DFT-r2SCAN predicts that a mercury dopant on a silicon site in β-silicon nitride (ground-state configuration in each charge state) (remark: not checked against measurements) has a relaxation volume (charge -1, Fermi level at the valence band top) of 15.8 Å³ and a relaxation volume (charge -1, Fermi level at the conduction band bottom) of 13.5 Å³.
DFT-r2SCAN predicts that a cobalt dopant on a silicon site in trimolybdenum silicide (Pm-3n) (remark: it's magnetic in only some functionals) has a relaxation volume (216-site supercell) of -0.2 Å³, a distance from the defect atom to the nearest Mo atom of 2.72 Å, a Bader charge of the Co defect atom of -0.40 e and a local magnetic moment of the Co defect atom along the cell's of 1.58 μB.
DFT-r2SCAN gives off-center H on Si's site in NiSi (Pnma) a relaxation volume (192-site supercell) of -4.2 Å³, a distance from the defect atom to the nearest Ni atom of 1.64 Å, a displacement of the H defect atom from the center of its site of 1.07 Å and a Bader charge of the H defect atom of -0.25 e.
HSEsol gives a magnesium dopant on an aluminum site in rhombohedral LAO (ground-state configuration in each charge state) (remark: rough, as the host's stress is far from linear; not checked against measurements) a relaxation volume (charge -1, Fermi level at the valence band top) of 6.9 Å³, a relaxation volume (charge -1, Fermi level at the conduction band bottom) of 8.6 Å³, a slope of the formation energy with tensile biaxial strain in the (001) plane (charge -1, Fermi level at the valence band top) of -149 meV/% and a slope of the formation energy with tensile strain under uniaxial stress along [100] (charge -1, Fermi level at the valence band top) of -27 meV/%.
DFT-r2SCAN gives Bi on Mo's site in Mo (Im-3m) a relaxation volume (216-site supercell) of 7.3 Å³, a distance from the defect atom to the nearest Mo atom of 2.82 Å and a Bader charge of the Bi defect atom of -0.38 e.
r²SCAN (VASP) predicts that Hf on Si's site at the intrinsic stacking fault on (111) in SiC (F-43m) (charge 0) has a relaxation volume (far from the fault) of 10.2 Å³.
HSEsol gives Zn on In's site in InGaZnO4 (P2/m) (with its cations ordered, in its lowest form at each charge) (remark: not checked against measurements) a relaxation volume (charge -1, Fermi level at the valence band top) of -4.8 Å³, a relaxation volume (charge -1, Fermi level at the conduction band bottom) of -8.4 Å³, a slope of the formation energy with tensile biaxial strain in the (001) plane (charge -1, Fermi level at the valence band top) of 38 meV/% and a slope of the formation energy with tensile strain under uniaxial stress along [100] (charge -1, Fermi level at the valence band top) of 28 meV/%.
DFT-HSE06 gives an interstitial sodium atom in copper(I) oxide (Pn-3m) (at the global minimum of its migration energy profile) (remark: not checked against measurements) a relaxation volume (charge +1, Fermi level at the valence band top) of 3.4 Å³ and a relaxation volume (charge +1, Fermi level at the conduction band bottom) of 7.2 Å³.